Computed values

Q: What does r²SCAN give for ordered Sn₀.₅GeSi₁.₅C [Pm]?
A: The cell volume per atom is 17.5 Å³ per atom.

Q: What does r2SCAN+D3(BJ) give for ordered NbMoS₁.₅Se₂.₅ [Cm]?
A: The cell volume per atom is 20.1 Å³ per atom.